Computed values

formula, symmetry, system, functional, result
Ba2IrSbN, P4/mmm, 193Ir Mössbauer spectrum, r²SCAN+rVV10, Ir IS vs. Ir metal 2.05 mm/s
MnIrO4, Cmmm, 193Ir Mössbauer spectrum, r2SCAN, Ir IS vs. Ir metal -0.38 mm/s
Sc6IrAs2, P-62m, 193Ir Mössbauer spectrum, r2SCAN, Ir IS vs. Ir metal 2.59 mm/s
Fe2Rh6Ir, C2/m, 193Ir Mössbauer spectrum, r2SCAN, Ir IS vs. Ir metal 0.69 mm/s
IrTlPbH6, P3m1, 193Ir Mössbauer spectrum, r2SCAN, Ir IS vs. Ir metal 0.48 mm/s
La5Ir2O12, C2/m, 193Ir Mössbauer spectrum, r2SCAN, Ir IS vs. Ir metal -0.39 mm/s
Sc11Ir4Ga9, Cmmm, 193Ir Mössbauer spectrum, r2SCAN, Ir IS vs. Ir metal 1.65 mm/s
LaHfNbIr2, I-4m2, 193Ir Mössbauer spectrum, r2SCAN, Ir IS vs. Ir metal 2.63 mm/s
Cs2KIrF6, Fm-3m, 193Ir Mössbauer spectrum, r2SCAN, Ir IS vs. Ir metal -3.06 mm/s; iridium quadrupole splitting Δ 0.00 mm/s
CoIrCuGe, F-43m, 193Ir Mössbauer spectrum, r2SCAN, Ir IS vs. Ir metal -0.36 mm/s
YRuIrP2, I-4m2, 193Ir Mössbauer spectrum, r2SCAN, Ir IS vs. Ir metal -0.68 mm/s
Ti3IrGa2, P4/mmm, 193Ir Mössbauer spectrum, r2SCAN, Ir IS vs. Ir metal 1.31 mm/s
Ni2IrZn4, I4/mmm, 193Ir Mössbauer spectrum, r2SCAN, Ir IS vs. Ir metal -0.21 mm/s
La3IrSb, Pnma, 193Ir Mössbauer spectrum, r²SCAN+rVV10, Ir IS vs. Ir metal 3.28 mm/s
RhIrPt, I4mm, 193Ir Mössbauer spectrum, r2SCAN, Ir IS vs. Ir metal 0.11 mm/s
ScMgIr2, Fm-3m, 193Ir Mössbauer spectrum, r2SCAN, Ir IS vs. Ir metal 0.45 mm/s; iridium quadrupole splitting Δ 0.00 mm/s